Simulation summary

compound & system & theory & remark & (+1/0) charge transition level above the VBM of amorphous La$_2$O$_3$ [eV] \\
\hline
V_O–S complex near the a-La$_2$O$_3$/a-SiO$_2$ interface & 0.5 angstroms inside the La$_2$O$_3$ (amorphous) from interface 1 & r2SCAN & one site in one model; a metastable level in HSE06; the glass itself may hold the carrier; the same calculation in HSE06 missed its lab check & 0.34 \\